With r2SCAN+rVV10 on rev-vdW-DF2 geometries, we obtain for an ordered monolayer of the phosphonic acid C10H6F17O3P (R-PO(OH)2 → RPO3H* + ½ H2, R = 1H,1H,2H,2H-perfluorodecyl) on bare (111)-oriented aluminum surface (packing density 3.63 molecules/nm², 1 per supercell) (remark: this kind of calculation missed its lab check; such changes were mostly too negative; a thicker slab binds a little more weakly) a coating-induced work function change of 0.41 eV.
Calculations on an ordered monolayer of the carboxylic acid C7H6O2 (R-COOH → RCOO* + ½ H2, R = phenyl) on bare (111)-oriented platinum surface (packing density 5 molecules/nm², 2 per supercell) with BEEF-vdW on rev-vdW-DF2 geometries (remark: this kind of calculation missed its lab check; such changes were mostly too negative) yield a coating-induced work function change of -2.18 eV.
With rev-vdW-DF2, we obtain for an ordered monolayer of the phosphonic acid C10H6F17O3P (R-PO(OH)2 → RPO3H* + ½ H2, R = 1H,1H,2H,2H-perfluorodecyl) on unpassivated θ-TaN(0001), Ta-terminated (packing density 3.84 molecules/nm², 2 per supercell) (remark: this kind of calculation missed its lab check; such changes were mostly too negative; a head's P has sunk onto the metal, so it's no plain phosphonate; a packing that reacted further is lower, so the layer may not last; a proton has passed between the heads, so the equation gives their average form) a coating-induced work function change of -0.21 eV.
Calculations on an ordered monolayer of the carboxylic acid C19H38O2 (R-COOH → RCOO* + H*, R = octadecyl, H* on a surface anion) on clean (10-10) facet of GaN (packing density 2.43 molecules/nm², 2 per supercell) with BEEF-vdW on rev-vdW-DF2 geometries (remark: this kind of calculation missed its lab check; such changes were mostly too negative) yield a work function shift ΔΦ on coating (vacuum-level step, excluding band bending) of -1.01 eV.
With rev-vdW-DF2, we obtain for an ordered monolayer of the alcohol C12H26O (R-OH → RO* + ½ H2, R = dodecyl) on bare Ta(110) (5.21 molecules per nm², 2 per cell) (remark: this kind of calculation missed its lab check; such changes were mostly too negative) a coating-induced work function change of -2.54 eV.
Calculations on an ordered monolayer of the amine C6H7N (R-NH2 → RNH2*, R = phenyl) on bare Au(111) (3.43 molecules per nm², 1 per cell) with rev-vdW-DF2 (remark: this kind of calculation missed its lab check; such changes were mostly too negative; without the herringbone reconstruction) yield a coating-induced work function change of -1.53 eV.
Calculations on an ordered monolayer of the sulfonic acid C6H6O3S (R-SO3H → RSO3* + H*, R = phenyl, H* on a surface anion) on bare rutile GeO₂(110) (packing density 4.2 molecules/nm², 3 per supercell) with BEEF-vdW on rev-vdW-DF2 geometries (remark: this kind of calculation missed its lab check; sensitive to the slab's thickness; such changes were mostly too negative; not every molecule is bonded to the surface; protons moved, so the layer isn't quite the equation's product) yield a work function shift ΔΦ on coating (vacuum-level step, excluding band bending) of -2.54 eV.
With r2SCAN+rVV10 on rev-vdW-DF2 geometries, we obtain for an ordered monolayer of the phosphonic acid C12H24F3O3P (R-PO(OH)2 → RPO3H* + ½ H2, R = 12,12,12-trifluorododecyl) on clean (110) facet of RuAl (packing density 3.99 molecules/nm², 1 per supercell) (remark: this kind of calculation missed its lab check; r2SCAN+rVV10's magnetism here may be an artefact; such changes were mostly too negative) a coating-induced work function change of -0.19 eV.
With rev-vdW-DF2, we obtain for an ordered monolayer of the carboxylic acid C12H24O3 (R-COOH → RCOO* + H*, R = 11-hydroxyundecyl, H* on a surface anion) on bare AlN(10-10) (2.59 molecules per nm², 2 per cell) (remark: this kind of calculation missed its lab check; such changes were mostly too negative) a work function shift ΔΦ on coating (vacuum-level step, excluding band bending) of -1.30 eV.
With rev-vdW-DF2, we obtain for an ordered monolayer of the thiol C6H6S (R-SH → RS* + ½ H2, R = phenyl) on bare (111)-oriented nickel surface (packing density 3.21 molecules/nm², 1 per supercell) (remark: this kind of calculation missed its lab check; such changes were mostly too negative; a ring has leant over, and binds through its carbons) a coating-induced work function change of -1.58 eV.
Calculations on an ordered monolayer of the carboxylic acid C13H26O2 (R-COOH → RCOO* + H*, R = dodecyl, H* on a surface anion) on bare rutile TiO₂(110) (packing density 3.49 molecules/nm², 2 per supercell) with optB88-vdW on rev-vdW-DF2 geometries (remark: this kind of calculation missed its lab check; sensitive to the slab's thickness; such changes were mostly too negative) yield a work function shift ΔΦ on coating (vacuum-level step, excluding band bending) of -1.28 eV.
With optB88-vdW on rev-vdW-DF2 geometries, we obtain for an ordered monolayer of the phosphonic acid C6H2F5O3P (R-PO(OH)2 → RPO3H* + ½ H2, R = pentafluorophenyl) on bare (111)-oriented iridium surface (packing density 2.62 molecules/nm², 1 per supercell) (remark: this kind of calculation missed its lab check; such changes were mostly too negative; noisy by about 0.05 eV) a coating-induced work function change of -0.64 eV.
Calculations on an ordered monolayer of the carboxylic acid C8H8O2 (R-COOH → RCOO* + ½ H2, R = benzyl) on bare (0001)-oriented ruthenium surface (packing density 3.17 molecules/nm², 1 per supercell) with rev-vdW-DF2 (remark: this kind of calculation missed its lab check; such changes were mostly too negative) yield a coating-induced work function change of -1.31 eV.
With optB88-vdW on rev-vdW-DF2 geometries, we obtain for an ordered monolayer of the alkyne C12H5F17 (R-C≡CH → RCC* + ½ H2, R = 1H,1H,2H,2H-perfluorodecyl) on bare (100)-oriented copper surface (packing density 3.16 molecules/nm², 1 per supercell) (remark: this kind of calculation missed its lab check; such changes were mostly too negative; noisy by about 0.05 eV) a coating-induced work function change of 0.08 eV.
With r2SCAN+rVV10 on rev-vdW-DF2 geometries, we obtain for an ordered monolayer of the carboxylic acid C12H25NO2 (R-COOH → RCOO* + H*, R = 11-aminoundecyl, H* on a surface anion) on bare (-111)-oriented monoclinic HfO₂ surface (packing density 2.29 molecules/nm², 1 per supercell) (remark: this kind of calculation missed its lab check; such changes were mostly too negative) a work function shift ΔΦ on coating (vacuum-level step, excluding band bending) of -2.03 eV.
With optB88-vdW on rev-vdW-DF2 geometries, we obtain for an ordered monolayer of the alkyne C12H5F17 (R-C≡CH → RCC* + ½ H2, R = 1H,1H,2H,2H-perfluorodecyl) on clean (100) facet of TiN (packing density 3.2 molecules/nm², 2 per supercell) (remark: this kind of calculation missed its lab check; such changes were mostly too negative; noisy by about 0.05 eV) a coating-induced work function change of 2.30 eV.
Calculations on an ordered monolayer of the silanetriol C10H7F17O3Si (O-H* + R-Si(OH)3 → O-Si(OH)2R* + H2O, R = 1H,1H,2H,2H-perfluorodecyl) on 4H-SiC(0001), with one OH on each top Si atom (3.49 molecules per nm², 2 per cell) with BEEF-vdW on rev-vdW-DF2 geometries (remark: this kind of calculation missed its lab check; on the hexagonally stacked one of this polytype's two terraces; such changes were mostly too negative; the silanes aren't cross-linked; the uncoated slab has two close forms, which differ in work function) yield a work function shift ΔΦ on coating (vacuum-level step, excluding band bending) of 0.94 eV.
Calculations on an ordered monolayer of the thiol C11H24OS (R-SH → RS* + ½ H2, R = 11-hydroxyundecyl) on clean (110) facet of NiAl (packing density 4.33 molecules/nm², 1 per supercell) with rev-vdW-DF2 (remark: this kind of calculation missed its lab check; such changes were mostly too negative) yield a coating-induced work function change of -1.11 eV.
Calculations on an ordered monolayer of the carboxylic acid C13H10O2 (R-COOH → RCOO* + ½ H2, R = biphenyl-4-yl) on bare (111)-oriented rhodium surface (packing density 4.6 molecules/nm², 2 per supercell) with rev-vdW-DF2 (remark: this kind of calculation missed its lab check; such changes were mostly too negative) yield a coating-induced work function change of -1.95 eV.
With rev-vdW-DF2, we obtain for an ordered monolayer of the phosphonic acid C11H25O3P (R-PO(OH)2 → RPO3H* + ½ H2, R = undecyl) on bare Ag(111) (3.97 molecules per nm², 2 per cell) (remark: this kind of calculation missed its lab check; such changes were mostly too negative) a coating-induced work function change of -0.50 eV.
Calculations on an ordered monolayer of the sulfonic acid C8H18O3S (R-SO3H → RSO3* + H*, R = octyl, H* on a surface anion) on clean (110) facet of RuO₂ (packing density 2.55 molecules/nm², 1 per supercell) with rev-vdW-DF2 (remark: this kind of calculation missed its lab check; r2SCAN+rVV10's magnetism here may be an artefact; such changes were mostly too negative; without spin, though the layer may be magnetic) yield a coating-induced work function change of -1.11 eV.
With BEEF-vdW on rev-vdW-DF2 geometries, we obtain for an ordered monolayer of the alcohol C4H10O (R-OH → RO* + H*, R = butyl, H* on a surface anion) on bare rutile SnO₂(110) (packing density 2.33 molecules/nm², 1 per supercell) (remark: this kind of calculation missed its lab check; sensitive to the slab's thickness; such changes were mostly too negative) a work function shift ΔΦ on coating (vacuum-level step, excluding band bending) of -1.19 eV.
With r2SCAN+rVV10 on rev-vdW-DF2 geometries, we obtain for an ordered monolayer of the phosphonic acid C8H19O3P (R-PO(OH)2 → RPO3H* + ½ H2, R = octyl) on bare (111)-oriented palladium surface (packing density 4.36 molecules/nm², 2 per supercell) (remark: this kind of calculation missed its lab check; r2SCAN+rVV10's magnetism here may be an artefact; such changes were mostly too negative) a coating-induced work function change of -1.22 eV.
Calculations on an ordered monolayer of the amine C12H27N (R-NH2 → RNH2*, R = dodecyl) on α-Al₂O₃ (surface orientation (1-102), no adsorbates) (packing density 4.11 molecules/nm², 1 per supercell) with rev-vdW-DF2 (remark: this kind of calculation missed its lab check; such changes were mostly too negative) yield a work function shift ΔΦ on coating (vacuum-level step, excluding band bending) of -2.18 eV.
Calculations on an ordered monolayer of the carboxylic acid C7H5F9O2 (R-COOH → RCOO* + ½ H2, R = 1H,1H,2H,2H-perfluorohexyl) on bare (110)-oriented tungsten surface (packing density 2.83 molecules/nm², 1 per supercell) with rev-vdW-DF2 (remark: this kind of calculation missed its lab check; such changes were mostly too negative; a carboxylate has bent over, and binds through its carbon too) yield a coating-induced work function change of 0.00 eV.
Calculations on an ordered monolayer of the phosphonic acid C4H11O3P (R-PO(OH)2 → RPO3H* + H*, R = butyl, H* on a surface anion) on bare tetragonal SrTiO3(001), TiO2-ended (packing density 2.2 molecules/nm², 2 per supercell) with r2SCAN+rVV10 on rev-vdW-DF2 geometries (remark: this kind of calculation missed its lab check; such changes were mostly too negative) yield a work function shift ΔΦ on coating (vacuum-level step, excluding band bending) of -0.61 eV.
Calculations on an ordered monolayer of the amine C8H19N (R-NH2 → RNH2*, R = octyl) on bare hexagonal La2O3(0001) (3.74 molecules per nm², 2 per cell) with BEEF-vdW on rev-vdW-DF2 geometries (remark: this kind of calculation missed its lab check; such changes were mostly too negative) yield a work function shift ΔΦ on coating (vacuum-level step, excluding band bending) of -1.15 eV.